Calculated properties

When a Co-for-Si substitution (CoSi) in Ni2Si (Pnma) (chemical-potential range limited by precipitation of the pure elements or by vacancies forming spontaneously, without other compounds as competing phases) is calculated with RPBE on r2SCAN geometries (remark: not checked against measurements), the dissolution energy of Co from bulk Co (Ni-rich) is 0.29 eV and the dissolution energy of Co from bulk Co (Si-rich) is 1.83 eV.